First-principles data

ScZrP2(11-20) (space group R-3m, No. 166), 7.4 Å film; r2SCAN meta-GGA (remark: doubtful); average DOS within approximately ±0.2 eV of the Fermi level 0.476 states/eV per atom